{"formula": "amorphous InGaZnO4", "case": "O atom (bonded to 1 In, 1 Ga and 1 Zn; 3.22 Å from the defect) at an O vacancy holding one H (charge -1; as H on metal; the missing O was bonded to 3 In; nearest metals In at 1.9 Å, In at 2.0 Å, In at 2.2 Å, Zn at 3.0 Å and In at 3.1 Å)", "xc": "r2SCAN", "remark": "such values missed their lab check; a learned potential made the glass; it may ionize in a larger cell; metals trap two of the electrons, and in HSE06 such forms are almost never as stable as charge +1", "C_Q(¹⁷O) [MHz]": 4.28, "η (EFG)": 0.06}